Computed values

compound  space group  method  mass density [g cm⁻³]  energy relative to competing phases [meV/atom]  E_coh per atom [eV per atom]
Sn2BeZnCs4Te8  P42/nnm, No. 134  r2SCAN+rVV10  5.22  19  3.00